First-principles data

[r²SCAN] Cu₂Mn₃TiS₈ (R-3m): ⟨q_Bader⟩(Cu) = 0.63 e, ⟨q_Bader⟩(Mn) = 1.34 e, ⟨q_Bader⟩(Ti) = 1.85 e, ⟨q_Bader⟩(S) = -0.89 e
[r²SCAN] MnFe₃Ni₆ (P2₁/m): computed electronic band gap = 0.00 eV
[r²SCAN] Li₃AgHg (C2/c): ⟨q_Bader⟩(Li) = 0.85 e, ⟨q_Bader⟩(Ag) = -1.16 e, ⟨q_Bader⟩(Hg) = -1.39 e
[r²SCAN] BaMg₄Zn (Pmma): avg. Bader vol. (Ba) = 33.0 Å3, avg. Bader vol. (Mg) = 19.3 Å3, avg. Bader vol. (Zn) = 53.2 Å3
[r²SCAN] BaAg₈In₄ (I4/mmm): EFG tensor eigenvalue Vzz for Ba = 1.78 ×10²¹ V/m², EFG asymmetry parameter η at the Ba site = 0.00, unsigned quadrupole coupling constant (QCC) of Ba = 10.2 MHz, highest zero-field quadrupole resonance frequency of the Ba nuclei = 5.09 MHz, EFG tensor eigenvalue Vzz for In = -4.90 ×10²¹ V/m², EFG asymmetry parameter η at the In site = 0.04
[r²SCAN shifted to the HSE06 gap] BaCeN₂ (P6₃/mmc): long-wavelength limit of the optical refractive index n∞ = 2.94, high-frequency dielectric constant = 8.62, optical constant n at 589 nm = 3.74, birefringence Δn at long wavelengths = 0.039, Δn(589 nm) = 0.164, direct absorption onset at α = 1 μm⁻¹ = 1.78 eV
[HSE] CeAgPa₂O₈ (F222): computed min. direct gap = 2.08 eV, computed Eg^SOC = 1.86 eV
[r²SCAN+rVV10] Ba₆AsS₂I₃ (C2/m): unsigned quadrupole coupling constant (QCC) of S = 1.22 MHz, highest zero-field quadrupole resonance frequency of the S nuclei = 0.610 MHz